Computed values

Within rev-vdW-DF2, the band of the antisymmetric Si-H stretch of SiH3 bonded to Ge (2 modes per cell) at the reacting site after the step SiH4(g) → SiH3* + H* (at the two atoms of one dimer (bare Ge and bare Ge)) on otherwise H-passivated Si(001)-(2×1) surface (2.4 nm² cell) (remark: the product may have lower forms) is found to have a harmonic band position averaged over modes with intensities as weights of 2149 1/cm.
polar orthorhombic (Pca21) ZrO2 with La on 12.5% of the cation sites, Ce on 6.25% of the cation sites and compensating vacancies on 3.12% of the O sites (stress-free, one quasi-random Zr26La4Ce2O62 cell, single domain, axis 1 the long one and 3 along the polarization as counted from fluorite) was studied in HSE06 (remark: not checked against measurements; the polar phase is strongly distorted), where its elastic stiffness C<sub>44</sub> equals 69 GPa, its elastic stiffness C<sub>55</sub> equals 56 GPa and its elastic stiffness C<sub>66</sub> equals 78 GPa.
The reaction O-H* + Hf(NMe2)4 → O-Hf(NMe2)3* + HNMe2 (Hf(NMe2)4 = tetrakis(dimethylamido)hafnium) at a full inhibitor layer of trimethoxy(propyl)silane (bound by Si(nPr)(OMe)3 + H* → SiC5H13O2* + CH4O; 2.0 per nm²) on model native oxide of W: a-WO<sub>3</sub>, 4.1 OH nm⁻² (1.46 nm² cell, gas at 10 Pa) was studied in transition-state theory on optB88-vdW//r2SCAN+rVV10 (remark: not checked against measurements; from a constrained structure, not a true saddle; its electronic state is in doubt; one patch of a glass that a learned potential made; with estimated vibrations), where its Arrhenius activation energy of the reaction from the adsorbed state at 250 °C equals 0.94 eV and its log10 of the surface reaction rate constant relative to the adsorbed state, k in s⁻¹, T = 250 °C equals 4.4.
the transition state of the gas-phase ligand exchange Ru(acac)2(CO)2 + Si2H6 → RuH(acac)(CO)2 + CH3C(O)CHC(CH3)OSiH2SiH3 (singlet path; acac: acetylacetonate) was studied in ωB97X-D3(BJ), where its imag. freq. (abs. value) equals 115 1/cm, its bond length d_Ru–Si of the additional bond between the two reacting species equals 2.73 Å, its Mayer bond order of the additional Ru–Si bond between the two reactants equals 0.30 and its total Hirshfeld charge of the reactant 1 fragment equals 0.07 e.
The etch step (*O)2Si(CH3)2 + HF(g) + NH3(g) → (*O)SiF(CH3)2 + *OH + NH3(g) (HF breaking the Si-O back bond, with NH3 as the proton's relay) on amorphous SiO<sub>2</sub> with 4.1 × 10¹⁴ Si-CH<sub>3</sub> groups/cm² (at the Si that starts bonded to O at 1.64, O at 1.65, C at 1.84 and C at 1.85 Å, whose 1.64 Å bond breaks, 1.45 nm² cell) was studied in HSE06-D3(BJ)//r2SCAN+rVV10 (remark: one patch of a glass that a learned potential made; one site of one small amorphous model), where its calculated HOMO–LUMO gap of the thin slab before the step, including surface states equals 6.96 eV, its E<sub>HOMO</sub> − E<sub>vac</sub> of the slab before reaction equals -7.94 eV and its LUMO level of the slab before the etch step (E<sub>vac</sub> = 0) equals -0.98 eV.
An ordered monolayer of the thiol C12H26S (R-SH → RS* + H*, R = dodecyl, H* on a surface anion) on bare Cu2O(111) (4.84 molecules per nm², 3 per cell) was studied in optB88-vdW on rev-vdW-DF2 geometries (remark: not checked against measurements; a non-stoichiometric surface may be more stable; the molecules pull a cation off the surface, and may etch it), where its reaction energy per molecule relative to the uncoated surface and gas-phase molecules (negative = favorable) equals -3.01 eV.
An O atom (in C9H17HfN2O3; bonded to O and C) of the adsorbed product of the step O-Hf(C5H5)(NMe2)2* + O3 → O-Hf(C5H5)(NMe2)(NMeCH2-OOOH)* (earlier: HfCp(NMe2)3 binds at O-H and loses NMe2 as HNMe2) on hydroxylated (-111) face of monoclinic-phase HfO<sub>2</sub> bearing 2.3 terminal and 2.3 bridging OH groups per square nanometer (coverage 0.76 per nm²) was studied in r2SCAN ΔSCF on r2SCAN+rVV10 geometries (remark: its lab check passed, but had no case like this; the product may have lower forms; less sure, as electrons probably drifted into a level that the hole pulls down), where its O 1s core-level binding energy (CLBE, from the surface's pre-adsorption vacuum level, aligned to one measured peak) equals 538.69 eV, its oxygen 1s core-electron binding energy shift (ΔCEBE) from the same level in the substrate equals 3.49 eV and its final-state (screening) contribution to the O 1s binding energy shift from the substrate line equals 0.84 eV.
Within rev-vdW-DF2, the CH<sub>3</sub>CHCHC/Ru(10-15) adsorption system is found to have a nearest surface Ru distance from adsorbate C of 2.04 Å, a longest carbon-carbon bond length in the adsorbate of 1.51 Å and a largest C-H bond length inside the adsorbate of 1.12 Å.
Zr on Cu's site at the extrinsic stacking fault on (111) in Cu (Fm-3m) was studied in PBEsol on r2SCAN geometries (remark: not checked against measurements), where its ΔE<sub>seg</sub> (site adjacent to the fault plane, nearest position, negative = segregation favored) equals -0.056 eV.
CH2CHNCH2 adsorbed on Si-terminated NiSi2(111) was studied in RPBE//rev-vdW-DF2 (remark: the same calculation in rev-vdW-DF2 missed its lab check on binding energies), where its adsorption free energy in the harmonic approximation at 200 °C and 10 Pa equals 0.40 eV, its adsorption free energy in the harmonic approximation at 300 °C and 10 Pa equals 0.69 eV and its adsorption free energy in the harmonic approximation at 400 °C and 10 Pa equals 0.98 eV.
The reaction AsH3(g) → AsH2* + H* (dissociative adsorption) at the two atoms of one dimer (bare Ge and bare Ge) on clean Si(001)-2×1, with its top three layers of Ge (2.36 nm² cell) was studied in transition-state theory on r2SCAN+rVV10 (remark: this method missed its lab check on barriers), where its decadic logarithm of the rate per available site in 1/s, from the gas phase over the barrier, at 1 Torr and 400 °C equals 2.5, its decadic logarithm of the rate per available site in 1/s, from the gas phase over the barrier, at 1 Torr and 600 °C equals 2.5, its decadic logarithm of the rate per available site in 1/s, from the gas phase over the barrier, at 1 Torr and 800 °C equals 2.6, its decadic logarithm of the rate per available site in 1/s, from the gas phase over the barrier, at 1 Torr and 1000 °C equals 2.7, its log10(k/s⁻¹) from the adsorbed state at 400 °C equals 7.1 and its log10(k/s⁻¹) from the adsorbed state at 600 °C equals 8.3.
Within HSE06, a Si dangling bond (backed by two Si and one Ge) near the interface of SiO2 on Si0.5Ge0.5(001) strained to Si (0.8 Å into the Si0.5Ge0.5 from interface 2, total charge 0, reaction: Si• + H2 → Si-H + H) (remark: one path at one site in one model; the released atom ends up bonded, not free; this method missed its lab check) is found to have an initial-state energy relative to the isolated neutral dangling bond and gas-phase H<sub>2</sub> of 0.31 eV, an E<sub>TS</sub> relative to neutral DB + H<sub>2</sub>(g) of 1.36 eV and a reaction energy for infinitely separated reactants and products of 1.16 eV.
Al on Ga's site next to a vacancy of Ga in InGaZnO4 (P2/m) (Ga and Zn ordered in rows, charge -2, spin 1/2, about Cs symmetry, nucleus: O with 1 Al at 1.91 Å and 3 In at 2.21 to 2.24 Å, 2.61 Å from the atom with the most spin) was studied in HSE06, where its ¹⁷O isotropic hyperfine coupling constant equals -5.43 MHz, its anisotropic part b of the ¹⁷O hyperfine interaction (A∥ = a<sub>iso</sub> + 2b) equals -7.13 MHz, its oxygen-17 quadrupole coupling constant (QCC) equals -0.99 MHz, its asymmetry of the EFG tensor equals 0.62, its spin-up minus spin-down electron count in the atom's Voronoi cell equals 0.038 electrons and its PAW-sphere s spin population of the atom equals 0.001 electrons.
Within LDA on r2SCAN+rVV10 geometries, a short-circuited SrRuO<sub>3</sub>/PbTiO<sub>3</sub>/SrRuO<sub>3</sub> (001) capacitor with a tetragonal P4mm film and RuO<sub>2</sub>-terminated electrodes (17 cation planes thick, ending in PbO, cubic perovskite SrRuO3 strained to fit the film, abrupt single-domain model) (remark: the same calculation in HSE06 missed its lab check; a band edge is near the Fermi level in r2SCAN+rVV10, so carriers may spill into the film) is found to have an E<sub>C</sub> − E<sub>F</sub> at the interface that the polarisation points away from of 0.99 eV, a φ<sub>Bn</sub> at the interface where P points from the film into the electrode of -0.17 eV, a p-type Schottky barrier with polarisation pointing away from the interface of 0.60 eV and a p-type SBH (polarization into the interface) of 1.76 eV.
antipolar orthorhombic (Pbca) HfO<sub>2</sub> doped with 3.12 cat.% Mg, charge-compensated by oxygen vacancies on 1.56% of the O sites (clamped to the polar phase's (001) plane at +3% biaxial strain, in its own lowest orientation, one quasi-random Hf31MgO63 cell) was studied in r2SCAN+rVV10, where its Q<sub>Bader</sub>(Mg), mean equals 1.77 e, its Q<sub>Bader</sub>(Hf), mean equals 2.73 e and its Q<sub>Bader</sub>(O), mean equals -1.37 e.
Within r2SCAN+rVV10, clean AlN(10-10) with adsorbed OH (coverage 1.08 per nm², intact) (remark: not checked against measurements) is found to have an energy of adsorption, negative when adsorption is favorable of -3.53 eV.
Within r2SCAN, H<sub>i</sub> in Ag (Fm-3m) (another low site, H next to 4 Ag, 1.78 Å from the nearest ideal Ag site) is found to have a smallest ħω of the three localized H modes in a rigid host lattice of 109 meV, a ħω_2 of H in the frozen host (ω<sub>1</sub> ≤ ω<sub>2</sub> ≤ ω<sub>3</sub>) of 109 meV and a highest vibrational mode energy ħω of H (host atoms fixed) of 109 meV.
Within transition-state theory on r2SCAN+rVV10 (no better than guessing on published processes), the initial uptake of Mo(CO)6 after the inhibitor benzaldehyde (100 Pa; a full layer wherever it stays) on bare W(110) vs. amorphous Si<sub>3</sub>N<sub>4</sub> (4.3 nm⁻² NH<sub>2</sub>, 4.3 nm⁻² NH) (precursor at 10 Pa) (remark: this method missed its lab check on sticking probabilities; first steps on ideal surfaces, not a film's selectivity; one patch of a glass that a learned potential made; the slab has a lower form; this approach missed its lab check on selectivity; uptake on W(110) is rough) is found to have a log10 of the ratio of the uptake rate on W(110) to that on Si<sub>3</sub>N<sub>4</sub> at 150 °C of 3.7, a log10 of the ratio of the uptake rate on W(110) to that on Si<sub>3</sub>N<sub>4</sub> at 250 °C of 2.6 and a log10 of the ratio of the uptake rate on W(110) to that on Si<sub>3</sub>N<sub>4</sub> at 350 °C of 1.8.
Within r2SCAN-D4//ωB97X-D3(BJ), the gas-phase dissociation Ru(O2CH)3 → Ru(O2CH)2 + O2CH (remark: not checked against measurements) is found to have a bond dissociation energy at 0 K of 3.31 eV.
the reaction CH3NCH2* → CH3N* + CH2* on Al-terminated Al3Ta(110) was studied in r2SCAN+rVV10//rev-vdW-DF2 (remark: not checked against measurements), where its surface reaction energy ΔE, each adsorbate in its own cell equals -0.73 eV.
Within r2SCAN+rVV10, Nd substituting for Hf at the 180° domain wall on (010) in ferroelectric orthorhombic (Pca2_1) Hf<sub>0.5</sub>Zr<sub>0.5</sub>O<sub>2</sub> (with the tetragonal pattern reversed and the polar layers in register, which is locally Pbca, cations ordered in planes that alternate along c, charge -1, defect at (0, 0, 0) of the non-polar parent's cell, one defect per 53 Å² of wall, wall moving with oxygen crossing the cation plane) (remark: not checked against measurements; uncorrected for its images' field, which can attract the wall) is found to have an E<sub>b</sub> (wall step through the defect, easier direction) of 0.769 eV, a barrier to the wall stepping through the defect in the less favourable direction of 0.846 eV, a highest overall energy barrier for domain-wall motion past the defect in the easier direction of 0.837 eV and a maximum cumulative energy rise as the domain wall passes the defect, harder direction of 0.902 eV.
Within harmonic transition-state theory on RPBE//rev-vdW-DF2, the reaction Ta(N(CH3)2)2(NH3)* → Ta(N(CH3)2)2(NH2)* + H* on N-terminated ε-TaN(10-11) is found to have a log10(k<sub>f</sub>/s⁻¹) at 200 °C of 6.2, a log10(k<sub>f</sub>/s⁻¹) at 300 °C of 7.3, a log10(k<sub>f</sub>/s⁻¹) at 400 °C of 8.1 and a lg(k<sub>rev</sub>/s⁻¹) at 300 °C, site-normalised, unit coverages of -7.5.
Within optB86b-vdW on r2SCAN geometries, Au<sub>i</sub> in Hf1 N1 (Fm-3m) (remark: not checked against measurements; it pushes an atom of N off its site) is found to have an E<sub>sol</sub>(Au) vs. bulk Au of 10.35 eV.
the gas-phase dissociation TeH(SMe)⁺ → Te(SMe)⁺ + H was studied in ωB97M-V//ωB97X-D3(BJ) (remark: not checked against measurements; a ground state's spin is unsure), where its energy of dissociation at 0 K equals 2.65 eV.
Within HISS, O vacancy in the vicinity of the a-SiO<sub>2</sub>/a-Al<sub>2</sub>O<sub>3</sub> interface (0.5 Å into the amorphous SiO2 from interface 1, at a site bonded to 1 Al + 1 Si) (remark: one site in one model; the same calculation in HSE06 missed its lab check) is found to have a (+2/0) charge transition level above the VBM of amorphous Al<sub>2</sub>O<sub>3</sub> of 2.76 eV.
the dissociative attachment process e + Ti(O)H<sub>2</sub> → O⁻ + TiH<sub>2</sub> in the gas phase was studied in r2SCAN-D4//ωB97X-D3(BJ) (remark: not checked against measurements), where its 0 K thermochemical threshold energy equals 5.71 eV.
an isolated neutral In–Re atom pair (lowest electronic state found, relative to the separate atoms) was studied in scalar-relativistic CCSD(T) (remark: not checked against measurements; lacks spin-orbit coupling, which matters here), where its interaction energy at a separation of 1.1 Å equals 182.7 eV, its interaction energy at a separation of 1.2 Å equals 120.3 eV, its interaction energy at a separation of 1.3 Å equals 79.81 eV, its interaction energy at a separation of 1.4 Å equals 53.46 eV, its interaction energy at a separation of 1.5 Å equals 35.80 eV and its interaction energy at a separation of 1.6 Å equals 23.81 eV.
the gas-phase reaction Zr(MeCp)(OEt)3 → Zr(MeCp)(OEt)2 + OEt was studied in PBE0-D3(BJ), where its interatomic distance from zirconium to the oxygen atom of the leaving ligand in the reactant equals 1.939 Å, its total Wiberg-Mayer bond order to the dissociating ligand equals 0.96, its relaxed force constant of the dissociating bond equals 317 N/m, its q<sub>Bader</sub>(LG), reactant (LG = leaving group) equals -0.66 e and its non-ZPE-corrected dissociation energy to fragments in their unrelaxed geometries equals 478 kJ/mol.
substitutional Mo on the Ta site in amorphous Ta<sub>36</sub>Si<sub>14</sub>N<sub>50</sub> (mean over sites) was studied in RPBE on r2SCAN geometries (remark: not checked against measurements; a learned potential made the glass; the electronic state varies in some hops; only 1 site gave a value; sites were chosen for an easy hop of the host's atom), where its E<sub>m</sub> into a neighbouring V_Ta equals 1.20 eV and its difference in vacancy-mediated diffusion activation energy from Ta self-diffusion, taken as barrier difference less vacancy binding energy equals 0.95 eV.
S in place of one Mo atom in the top plane of the Mo(100) surface was studied in RPBE on rescaled rev-vdW-DF2 geometries (remark: the same calculation in rev-vdW-DF2 missed its lab check on pure metals; run without spin, though it may be magnetic; metastable, as the impurity lies lower away from the site), where its substitution energy ΔE<sub>sub</sub> (S reservoir: H<sub>2</sub>S gas minus H<sub>2</sub>, Mo reservoir: solid Mo) equals -1.53 eV and its seg. energy (ref. like site at depth 4.6 Å, negative favors this site) equals -3.72 eV.
monolayer 1T-HfSe<sub>2</sub> (free-standing) containing O<sub>2</sub>_Se was studied in rev-vdW-DF2 (remark: depends on the cell's size; the same atoms are lower as another defect; not checked against measurements), where its E<sub>form</sub> (neutral, O<sub>2</sub>(g) and Se(s) reservoirs) equals -4.86 eV.
the gas-phase dissociative ionization e⁻ + TeCl(OMe) → TeCl + OCH3⁺ (rearranged) + 2 e⁻ was studied in CCSD(T)//ωB97X-D3(BJ) (remark: not checked against measurements), where its 0 K thermochemical threshold energy equals 9.44 eV.